First-principles data

Compound	Symmetry	Case	Functional	Maximum principal long-wavelength index of refraction	Single-oscillator energy E_0 [eV]
LiScTi2O6	Pmc21	-	r2SCAN with the gap of HSE06, with independent particles	2.24	7.9
Li2Mg2S3	#44	-	r2SCAN with the gap of HSE06, with independent particles	1.96	8.2
LaB3O6	#146	-	r2SCAN with the gap of HSE06, with independent particles	1.81	13.9
schiavinatoite (NbBO4)	-	-	r2SCAN with the gap of HSE06, with independent particles	2.28	8.7
Hf7Zr8GeO32	I-42m	-	r2SCAN with the gap of HSE06, with independent particles	2.13	10.3
CdBe2Te3	#36	-	r2SCAN+rVV10 with the gap of HSE06, with independent particles	2.67	5.5
paraelectric SrBi2Ta2O9	#139	-	r2SCAN with the gap of HSE06, with independent particles	2.26	8.0
AlTaSiO6	#102	-	r2SCAN with the gap of HSE06, with independent particles	2.03	10.0
CuSi2N3	#36	gap: G0W0	r2SCAN+rVV10 with the gap of G0W0@r2SCAN, with independent particles	2.23	8.4
Al2TeO6	#60	-	r2SCAN with the gap of HSE06, with independent particles	1.88	11.4
SrThTa2O8	#5	-	r2SCAN with the gap of HSE06, with independent particles	2.07	9.6
LaBi5O9	#8	-	r2SCAN+rVV10 with the gap of HSE06, with independent particles	2.42	6.2